DFT results

orthorhombic ZnGeN2 in Pna21, -1.5% biaxial strain in the (001) plane; HSE06@PBE; calculated band gap: 3.33 eV; vs experimental value: unstrained ZnGeN2 (Pna21): band gap 3.3 eV (approximate value)
Ti2CN in R-3m; DFT-r2SCAN; density of states within about 0.2 eV of the Fermi level: 0.308 states/eV per atom; mean Fermi velocity: 6.380 10⁵ m/s
trigonal TiSiC2 in P3m1, trigonal; MACE-MPA-0 (machine-learned potential); formation energy: -0.13 eV/atom
monoclinic Ag2NiSn in Pm, monoclinic; PET-OMat-S (machine-learned potential) (remark: without LO-TO splitting); highest zone-center phonon frequency: 191 cm-1